Computed values

compound; space group; system; theory; remark; E_vac − E_CBM [eV]; observed
Sc2AlN3 (001) surface; Cmcm; 6.5 Å thick layer; LDA; -; 3.3; -
SnO2 (100) surface; I-4; 10.0 Å thick layer; HSE06@PBE; -; 5.9; SnO2 (P42/mnm): electron affinity = 4.8 eV
GaS; P-6m2; free-standing 2D crystal, 1-layer-thick film; LDA; -; 4.0; -
ordered Mg0.5Zn0.5O (11-20) surface; P3m1; 8.2 Å thick layer; PBEsol; -; 3.6; -
γ-GaSe; -; free-standing 2D crystal, 3 monolayers; r2SCAN+D3(BJ); -; 3.8; GaSe (phase not stated): electron affinity = 3.35 eV
BN; -; C_{N} in a sheet, 1 in every 16 substituted; PBE; -; 4.9; -
Sb3GaSe4Te2; Cm; free-standing 2D crystal, 1-layer-thick film; rev-vdW-DF2; doubtful; 4.9; -
TiS3; P21/m; free-standing 2D crystal, 2 monolayers; optB88-vdW; -; 5.3; -